Calculated properties

Task: estimate the derived from HSE06, and from the study of doping limits (r2SCAN+rVV10, against HSE06's band edges) result for Be1 Cd4 Te5 in I-4, No. 82.
Answer: span between the two doping limits 2.20 eV

Task: estimate the r2SCAN+rVV10 result for a (001)-oriented surface of Ga3 Lu1 N20 O56 in I-4, No. 82.
Answer: surface energy 0.22 J/m2

Q: What does r2SCAN+rVV10, against HSE06's band edges give for interstitial H in Cu2CdSnTe4 in I-42m?
A: The defect's deepest level, from the nearer band edge is 0.11 eV, the defect's donor level, below the conduction-band bottom is 0.11 eV, the defect's acceptor level, above the valence-band top is 0.59 eV and the formation energy of interstitial H⁺ at the valence-band top is 1.37 eV.

Q: What does HSE06 give for Mn1 O4 Ta1 in I41md, No. 109?
A: The largest atomic moment is 3.35 μB, the magnetisation is 0.00 T and the lead of parallel spins over the best other order is -2 meV per magnetic atom.